Computed values

Crystal; System; Theory; Remark; Energy change from the bare film (per pair of charges put on the faces, taking up H2O, negative if favorable) [eV]
Pca2_1 ZrO2 (011) slab in vacuum (8 cation layers); polar axis c, at -1.5% biaxial strain, with 1 × (OH⁻ added on the positive face and H⁺ added on the negative face) per 37 Å² cell; one-shot HSE06 on r2SCAN+rVV10 orbitals and geometries; "not checked against measurements; the bare film is only metastable"; -3.166